First-principles data

compound  space group  case  theory  remark  result
nickel zinc oxide Ni4ZnO5  C2/m  (100)-oriented surface, 4.3 Å film  r2SCAN  not the ground state; doubtful: the cells may be in different spin or electronic states, so their differences needn't come from the stated change  DOS near EF (about ±0.2 eV) 0.332 states/eV per atom
(110) intermetallic RhCo surface  P4mm  5.5 Å film  PBEsol  -  DOS near EF (about ±0.2 eV) 1.780 states/eV per atom; spin polarisation in the vicinity of the Fermi level -26.77 %; highest spin moment of any atom 1.905 μ_B
(100) intermetallic YAg8 surface  I4/mmm  8.8 Å film  SCAN+rVV10  doubtful  DOS near EF (about ±0.2 eV) 0.460 states/eV per atom
intermetallic ScTaGa  P4/nmm  -  BEEF-vdW  -  DOS near EF (about ±0.2 eV) 0.555 states/eV per atom